MACE-MPA-0 (machine-learned potential) predicts that trigonal InB₅P₃Sb₃ (space group P3m1) has a volume of 17.6 Å³/atom.
MACE-MPA-0 (machine-learned potential) predicts that monoclinic KAgO₂ (space group C2/c) has a volume of 20.9 Å³/atom.